Computed values

| Crystal | Symmetry | System | Theory | Remark | Formation energy [eV] |
|---|---|---|---|---|---|
| Nb2Cr3Al intermetallic | R-3m, #166 | neutral aluminum antisite on the niobium site, 24-atom supercell, referenced to the pure elements | TM | doubtful: it includes the strain energy of another functional's geometry | 0.90 |